Crystal; Symmetry; Case; Theory; Calculated Eg^dir [eV]
CaPdO3 (calcium palladium oxide); #194; external pressure of 12 GPa; DD-r2SCANH; 3.512